Computed values

We ran DFT (PBEsol) on PbPdF₄ (No. 140) (remark: doubtful) and found that its harmonic average of the effective mass of holes over crystal directions is 3.944 mₑ.
When PbZrO2Se (P4mm) is calculated with AM05 (remark: doubtful), the harmonic average of the effective mass of holes over crystal directions is 0.626 mₑ.
When B4N3P (P-43m) is calculated with DFT (PBEsol), the harmonic average of the effective mass of holes over crystal directions is 0.407 mₑ, the arithmetic mean of the Voigt and Reuss shear moduli is 266.3 GPa, the isotropic Young's modulus in the Voigt–Reuss–Hill (VRH) scheme is 611.0 GPa, the elastic stiffness coefficient c11 is 577.0 GPa and the elastic stiffness coefficient c12 is 144.3 GPa.
We ran r2SCAN meta-GGA on ordered Hf₀.₅Ti₀.₅SiO₄ (No. 47) (biaxial ε_∥ = -1.5%, (010) plane) and found that its harmonic average of the effective mass of holes over crystal directions is 2.030 mₑ and its mean biaxial stress (tension positive) is -10.90 GPa.
We ran WC on ordered Cd₀.₄Zn₀.₆S₀.₆Se₀.₄ (No. 160) and found that its harmonic average of the effective mass of holes over crystal directions is 0.336 mₑ.
We ran DFT (PBE) on ZrTi3O8 (P-4m2) (remark: doubtful) and found that its harmonic average of the effective mass of holes over crystal directions is 2.635 mₑ.
When InGaAlN₃ (No. 44) ((001) plane strained biaxially by +3.6%, remaining dimensions unchanged) is calculated with DFT (PBEsol), the harmonic average of the effective mass of holes over crystal directions is 0.311 mₑ, the total energy per atom referenced to zero strain is 34.34 meV per atom and the mean biaxial stress (tension positive) is 11.68 GPa.
We ran revPBE on ordered Ga₀.₅Al₀.₅P (No. 156) (under uniaxial strain of +1.6% in the [0001] direction) and found that its harmonic average of the effective mass of holes over crystal directions is 0.299 mₑ, its total energy per atom referenced to zero strain is 2.572 meV per atom and its longitudinal stress in uniaxial tension (+) or compression (−) is 2.393 GPa.
We ran DFT-LDA on B1 lithium bromide and found that its harmonic average of the effective mass of holes over crystal directions is 0.942 mₑ.
We ran DFT (PBEsol) on a sheet of Mo2S3Se (-0.75% uniaxial strain along a shortest lattice vector) and found that its harmonic average of the effective mass of holes over crystal directions is 0.614 mₑ, its total energy per atom referenced to zero strain is 0.760 meV per atom and its uniaxial stress (tension positive) is -0.995 N/m.
We ran DFT (PBE) on a sheet of SnCdTe₂ and found that its harmonic average of the effective mass of holes over crystal directions is 0.803 mₑ.
We ran r2SCAN meta-GGA on Ca₂ZrSnO₆ (No. 123) (remark: doubtful) and found that its harmonic average of the effective mass of holes over crystal directions is 1.421 mₑ.